Simulation summary

Within DFT-PBEsol, NiAl4Sn (P4/mmm) is found to have a lowest optical-branch frequency at the BZ center (negative for an imaginary mode) of 105.1 cm-1.
Within DFT-r2SCAN, NaLaRuH6 (F-43m) is found to have a lowest optical-branch frequency at the BZ center (negative for an imaginary mode) of 154.4 cm-1, a mean electronic dielectric constant ε_∞ of 4.910, a zero-frequency electronic refractive index (directional average) of 2.216 and a refractive index difference n_e − n_o of 0.000.
Within DFT-PBEsol, HfTi2Zn (P4/mmm) is found to have a lowest optical-branch frequency at the BZ center (negative for an imaginary mode) of 145.8 cm-1, a phonon-limited basal-plane resistivity at 300 K of 48.55 μΩ-cm, a phonon-limited electrical resistivity ρ_c at 300 K of 53.10 μΩ-cm, a dimensionless electron–phonon coupling λ_el-ph of 0.388 and an average distance an electron travels between collisions at 300 K of 3.712 nm.
Within MACE-MPA-0 (machine-learned potential), ordered Si2.5Ge1.5C (R3m) (4 GPa) (remark: doubtful: it relaxed to a cell whose proportions differ from the given one's by over 8%) is found to have a lowest optical-branch frequency at the BZ center (negative for an imaginary mode) of 42.26 cm-1.
MnFe2Pt3 (P4/mmm) was studied in PET-OMat-S (machine-learned potential) (remark: not the ground state), where its lowest optical-branch frequency at the BZ center (negative for an imaginary mode) equals 72.86 cm-1.
Within r²SCAN+D3(BJ), ilmenite-type magnesium metagermanate (R-3) (ε = -3% along [0001], all other strain components zero) is found to have a lowest optical-branch frequency at the BZ center (negative for an imaginary mode) of 215.6 cm-1, a mean electronic dielectric constant ε_∞ of 3.366, a zero-frequency electronic refractive index (directional average) of 1.835 and a refractive index difference n_e − n_o of -0.091. Measurements on unstrained MgGeO3 (phase not stated) find a refractive index of 1.741 (at 589 nm, least principal value).
NbVMo (P3m1) was studied in DFT-PBEsol, where its lowest optical-branch frequency at the BZ center (negative for an imaginary mode) equals 194.9 cm-1, its phonon-limited basal-plane resistivity at 300 K equals 11.89 μΩ-cm, its phonon-limited electrical resistivity ρ_c at 300 K equals 11.95 μΩ-cm, its dimensionless electron–phonon coupling λ_el-ph equals 0.527 and its average distance an electron travels between collisions at 300 K equals 5.442 nm.
Within rVV10, tin(II) chloride (C2/m) is found to have a lowest optical-branch frequency at the BZ center (negative for an imaginary mode) of 19.81 cm-1.